{"formula": "(010) In4HgSe3 surface", "sg": "No. 31", "case": "8.0 Å film", "xc": "HSE06", "E_vac − E_CBM [eV]": 3.44}
{"formula": "(010) Tl5F3Br2 surface", "sg": "No. 12", "case": "4.3 Å film", "xc": "r2SCAN", "E_vac − E_CBM [eV]": 1.61}
{"formula": "(100) MgCdZn3Te5 surface", "sg": "No. 44", "case": "8.8 Å film", "xc": "LDA", "E_vac − E_CBM [eV]": 3.61}
{"formula": "(001) TiTaO4 surface", "sg": "No. 14", "case": "10.1 Å film", "xc": "HSE06", "E_vac − E_CBM [eV]": 3.46}
{"formula": "(110) SrSbS2I surface", "sg": "No. 11", "case": "8.4 Å film", "xc": "r2SCAN", "E_vac − E_CBM [eV]": 3.85}
{"formula": "NaO2Cl", "sg": "C2/c", "case": "(001) surface, 11.4 Å film", "xc": "HISS", "E_vac − E_CBM [eV]": 1.18}
{"formula": "Sr2MgBi2", "sg": "Cmc21", "case": "(110) surface, 18.8 Å film", "xc": "HSE06", "E_vac − E_CBM [eV]": 2.41}
{"formula": "Hf3Zr2S9Te", "case": "2D slab", "xc": "r2SCAN", "E_vac − E_CBM [eV]": 5.05}
{"formula": "(010) PbCd2ZnSe4 surface", "sg": "No. 8", "case": "6.4 Å film", "xc": "HSEsol", "E_vac − E_CBM [eV]": 3.45}
{"formula": "(101) Pb2SeTe surface", "sg": "No. 141", "case": "11.2 Å film", "xc": "TASK", "E_vac − E_CBM [eV]": 2.77}
{"formula": "(110) Sr3CaS4 surface", "sg": "No. 123", "case": "14.7 Å film", "xc": "r2SCAN", "E_vac − E_CBM [eV]": 1.87}
{"formula": "(11-20) KCaBiI6 surface", "sg": "No. 149", "case": "15.8 Å film", "xc": "r2SCAN", "E_vac − E_CBM [eV]": 4.08}
{"formula": "(110) half-Heusler ZrPdGe surface", "case": "4.3 Å film", "xc": "LAK", "E_vac − E_CBM [eV]": 3.64}
{"formula": "(110) K3CrH6 surface", "sg": "No. 225", "case": "11.9 Å film", "xc": "HSE06", "E_vac − E_CBM [eV]": 1.37}
{"formula": "(100) BaBF5 surface", "sg": "No. 31", "case": "5.0 Å film", "xc": "HSE06", "E_vac − E_CBM [eV]": 1.54}
{"formula": "(010) GaAl2P2Sb surface", "sg": "No. 8", "case": "10.0 Å film", "xc": "HSE06", "E_vac − E_CBM [eV]": 4.26}